Task: estimate the r2SCAN on r2SCAN+rVV10 geometries result for a free-standing (110) slab of polar orthorhombic (Pca21) HfO₂ with 8 cation layers (c-axis polarization, 3 HCl added to each side of the slab, in-plane cell area 36 Å²) (remark: not checked against measurements; some molecules are loosely bound and turn easily; sensitive to the arrangement of H).
Answer: magnitude of the vacuum potential step across the slab 0.18 eV

Task: estimate the PBEsol on r2SCAN+rVV10 geometries result for a free-standing (-111) film of 5 cation layers cut from monoclinic (P21/c) Hf0.5Zr0.5O2 (Hf and Zr in alternate planes, with 1 HF taken up on each face per 44 Å² cell) (remark: not checked against measurements; sensitive to the arrangement of H).
Answer: magnitude of the vacuum potential step across the slab 0.08 eV

Task: estimate the r2SCAN on r2SCAN+rVV10 geometries result for an unsupported 6-cation-layer ZrO₂ (001) slab cleaved from the antipolar Pbca phase (indexed in a 10.1 × 5.3 × 5.1 Å basis, double-sided H₂O adsorption, 5 per side per 53 Å² cell) (remark: not checked against measurements; some molecules are loosely bound and turn easily; sensitive to the arrangement of H).
Answer: magnitude of the vacuum potential step across the slab 1.04 eV

Task: estimate the PBEsol on r2SCAN+rVV10 geometries result for a free-standing wurtzite (P6_3mc) AlN(112̄0) slab with 10 cation layers (H₂O adsorbed on both faces, 3 per 27 Å² on each) (remark: not checked against measurements; sensitive to the arrangement of H).
Answer: magnitude of the vacuum potential step across the slab 0.00 eV

Q: What does LDA on r2SCAN+rVV10 geometries give for a free-standing (110) film of 10 cation layers cut from rock salt (Fm-3m) MgO (2×2 cell, with 2 × (O replaced by NH) on each face per 50 Å² cell) (remark: not checked against measurements; sensitive to the arrangement of H)?
A: The magnitude of the vacuum potential step across the slab is 0.22 eV.

Q: What does LDA on r2SCAN+rVV10 geometries give for a self-standing CeO₂(111) film of 5 cationic layers derived from the bulk Fm-3m fluorite structure (H₂O adsorbed on both faces, 1 per 51 Å² on each) (remark: not checked against measurements; sensitive to the arrangement of H)?
A: The magnitude of the vacuum potential step across the slab is 0.01 eV.

Q: What does LDA on r2SCAN+rVV10 geometries give for a free-standing (001) film of 6 cation layers cut from β (C2/m) Ga2O3 (indexed on a 12.2 × 3.0 × 5.8 Å cell, 2×1 cell, with 2 HCl taken up on each face per 37 Å² cell) (remark: not checked against measurements; sensitive to the arrangement of H)?
A: The magnitude of the vacuum potential step across the slab is 0.00 eV.

Task: estimate the r2SCAN+rVV10 result for a free-standing (100) film of 6 cation layers cut from rutile (P42/mnm) TiO2 (2×2 cell, with 3 HCl taken up on each face per 54 Å² cell) (remark: not checked against measurements; sensitive to the arrangement of H).
Answer: magnitude of the vacuum potential step across the slab 0.07 eV and ionisation energy minus that of the adsorbate-free film (taken from the bulk valence band edge, mean of both sides) 0.43 eV